{"compound": "La2CoReO6", "space_group": "P21/c", "method": "r2SCAN", "maximum on-site magnetic moment [μ_B]": 2.47, "magnetization [T]": 0.00, "energy gain of the FM state over the most stable alternative spin configuration [meV per magnetic atom]": -72}
{"compound": "CaLaCu", "space_group": "P21/m", "method": "r2SCAN", "maximum on-site magnetic moment [μ_B]": 0.13, "magnetization [T]": 0.07, "abs(P(EF)) [%]": 12, "energy gain of the FM state over the most stable alternative spin configuration [meV per magnetic atom]": 35}
{"compound": "ScVNi2H6", "space_group": "Amm2", "method": "r2SCAN", "maximum on-site magnetic moment [μ_B]": 1.31, "magnetization [T]": 0.00, "abs(P(EF)) [%]": 0.0, "energy gain of the FM state over the most stable alternative spin configuration [meV per magnetic atom]": -102}
{"compound": "GdYbTh2Si8", "space_group": "P6/mmm", "method": "r2SCAN", "maximum on-site magnetic moment [μ_B]": 7.05, "magnetization [T]": 0.34, "abs(P(EF)) [%]": 3, "energy gain of the FM state over the most stable alternative spin configuration [meV per magnetic atom]": 1.6}